{"compound": "a-Ga-Zn-O (cation ratio Ga:Zn = 2:1)", "system": "Ga atom (bonded to 4 O; 2.80 Å from the defect) at interstitial H (charge +1; as a hydroxyl; nearest metals Zn at 2.4 Å, Ga at 2.5 Å, Ga at 2.8 Å, Ga at 2.8 Å and Ga at 2.9 Å)", "method": "HSE06 on r2SCAN geometries", "remark": "such values missed their lab check; a learned potential made the glass; includes a lasting rearrangement of the glass", "C_Q (e²qQ/h) of ⁷¹Ga [MHz]": 18.2}
{"compound": "a-In-Ga-O (cation ratio In:Ga = 1:5)", "system": "Ga atom (with a share of the trapped electrons; neighbours O at 1.91, 1.99 and 2.03 Å; H at 1.72 Å; nearest metal In at 2.75 Å; 1.72 Å from the defect) at an O vacancy holding one H (charge -1; as H on metal; the missing O was bonded to 1 In and 2 Ga; nearest metals In at 1.9 Å, Ga at 2.0 Å, Ga at 2.8 Å, Ga at 3.5 Å and Ga at 3.6 Å)", "method": "LAK on r2SCAN geometries", "remark": "such values missed their lab check; a learned potential made the glass; it may ionize in a larger cell; metals trap two of the electrons, and in HSE06 such forms are almost never as stable as charge +1", "C_Q (e²qQ/h) of ⁷¹Ga [MHz]": 15.5, "EFG asymmetry parameter η": 0.73}
{"compound": "a-Ga-Zn-O (cation ratio Ga:Zn = 5:1)", "system": "Ga atom (bonded to 4 O; 3.05 Å from the defect) at interstitial H (charge -1; as a hydroxyl; nearest metals Zn at 2.3 Å, Ga at 2.3 Å, Ga at 2.4 Å, Ga at 2.7 Å and Ga at 3.0 Å)", "method": "r2SCAN", "remark": "such values missed their lab check; a learned potential made the glass; metals trap two of the electrons; includes a lasting rearrangement of the glass", "C_Q (e²qQ/h) of ⁷¹Ga [MHz]": -17.9, "EFG asymmetry parameter η": 0.84}
{"compound": "a-In-Ga-O (cation ratio In:Ga = 1:2)", "system": "Ga atom (bonded to 5 O at 1.88 to 2.06 Å), sample 7, generated by quenching, no defect introduced", "method": "r2SCAN with semicore states", "remark": "such values missed their lab check; a learned potential made the glass", "C_Q (e²qQ/h) of ⁷¹Ga [MHz]": 17.2}
{"compound": "a-In–Ga–Zn–O with cation ratio In:Ga:Zn = 2:3:1", "system": "Ga atom (bonded to 5 O; 2.99 Å from the defect) at interstitial H (charge -1; as a hydroxyl; nearest metals Ga at 2.4 Å, Zn at 2.6 Å, In at 2.8 Å, Ga at 3.0 Å and Ga at 3.1 Å)", "method": "LAK on r2SCAN geometries", "remark": "such values missed their lab check; a learned potential made the glass; metals trap two of the electrons, and in HSE06 such forms are almost never as stable as charge +1; includes a lasting rearrangement of the glass", "C_Q (e²qQ/h) of ⁷¹Ga [MHz]": 14.3}
{"compound": "am-Ga2O3", "system": "Ga atom (with a share of the trapped electrons; neighbours O at 1.86, 1.88 and 2.12 Å; nearest metal Ga at 2.37 Å; 1.75 Å from the defect) at an O vacancy with one H 3.0 Å away (charge -1; as H on metal; the missing O was bonded to 3 Ga; the metals nearest to the vacant site are Ga at 1.0 Å, Ga at 1.8 Å, Ga at 2.5 Å, Ga at 3.0 Å and Ga at 3.2 Å)", "method": "HSE06 on r2SCAN geometries", "remark": "such values missed their lab check; a learned potential made the glass; metals trap two of the electrons; includes a lasting rearrangement of the glass", "C_Q (e²qQ/h) of ⁷¹Ga [MHz]": -35.1, "EFG asymmetry parameter η": 0.88}
{"compound": "amorphous In-Ga-Zn oxide (In:Ga:Zn = 1:4:1)", "system": "Ga atom (bonded to 5 O; 2.42 Å from the defect) at interstitial H (charge +1; as a hydroxyl; nearest metals Ga at 2.4 Å, Ga at 2.4 Å, Ga at 2.8 Å, Zn at 2.9 Å and Ga at 3.0 Å)", "method": "LAK on r2SCAN geometries", "remark": "such values missed their lab check; a learned potential made the glass", "C_Q (e²qQ/h) of ⁷¹Ga [MHz]": -17.6}